First-principles data

HCHO adsorbed on the Ru(0001) surface precovered with 5.9 × 10^14 Cl atoms/cm², in-plane cell area 1.02 nm² by rev-vdW-DF2 => shortest bond from adsorbate C to surface Ru 2.13 Å, shortest bond from adsorbate O to surface Ru 2.10 Å, C-H bond length within the adsorbate 1.10 Å, C-O bond length within the adsorbate 1.41 Å
amorphous Ga-Zn oxide (Ga:Zn = 1:5), O atom (of a hydroxyl; neighbours Ga at 1.93 Å (which has 4 O), Zn at 2.07 Å (4 O), Zn at 2.31 Å (5 O); H at 0.969 Å; 0.97 Å from the defect) at interstitial H (charge +1; as a hydroxyl; nearest metals Ga at 2.5 Å, Zn at 2.6 Å, Zn at 2.9 Å, Zn at 2.9 Å and Zn at 3.0 Å), 1 eV broadening, energy scale calibrated to ZnO's measured peak by r2SCAN with half a core hole (remark: not checked against measurements; a learned potential made the glass) => peak cross-section of the O K-edge absorption (1st of 2 peaks) 1.32 Mb, peak cross-section of the O K-edge absorption (2nd of 2 peaks) 1.19 Mb